Simulation summary

* β-Si₃N₄(101̄0) with a mixed termination of 4.5 NH₂ nm⁻² and 4.5 NH nm⁻², etch step (*N)SiF3 + HF(g) → *NH + SiF4(g) (HF breaking the last Si-N back bond; once the site has reacted with 2 HF; the site also has a dative bond to *NH2), 1.32 nm² surface cell: HSE06-D3(BJ)//r²SCAN+rVV10 theoretical thin-slab bandgap (before the etch step, surface states included) 4.70 eV, position of the slab's highest filled level prior to reaction, with the vacuum level set to zero -5.64 eV, energy of the lowest unoccupied state of the initial slab, referenced to vacuum -0.94 eV, theoretical thin-slab bandgap (transition state, surface states included) 4.77 eV, theoretical electronic band gap of the thin slab model at the end of the step, including surface states, with any evolved gas removed 4.59 eV, E_HOMO of the reacted slab (E_vac = 0, any gas product removed) -5.46 eV
* α-cristobalite SiO2(101) with 4.9 single silanols per nm², etch step (*O)3SiF + HF(g) + H2O(g) → (*O)2SiF2 + *OH + H2O(g) (HF breaking the Si-O back bond, with H2O as the proton's relay; biaxially strained by -4%), 1.50 nm² cell: HSE06-D3(BJ)//r²SCAN+rVV10 theoretical thin-slab bandgap (before the etch step, surface states included) 7.91 eV, position of the slab's highest filled level prior to reaction, with the vacuum level set to zero -9.23 eV, energy of the lowest unoccupied state of the initial slab, referenced to vacuum -1.33 eV, theoretical electronic band gap of the thin slab model at the end of the step, including surface states, with any evolved gas removed 7.99 eV, E_HOMO of the reacted slab (E_vac = 0, any gas product removed) -9.43 eV, lowest unoccupied energy level of the slab relative to vacuum after the reaction step and removal of any gaseous product -1.44 eV
* otherwise saturated H/Si(001)-(2×1) surface, reaction GeCl3* + H* → GeCl2* + HCl(g) (elimination from an adsorbed fragment; the group's Cl leaves with the other site's H) at the two atoms of one dimer (Si-GeCl3 and Si-H), 2.36 nm² supercell: HSE06-D3(BJ)//r²SCAN+rVV10 (remark: its k-points omit Γ, so the gap may be too wide) theoretical electronic gap of the thin slab model with its surface states prior to the reaction step 2.39 eV, ε_HOMO of the starting slab relative to the vacuum level -5.94 eV, E_LUMO of the slab vs. vacuum (before the step) -3.55 eV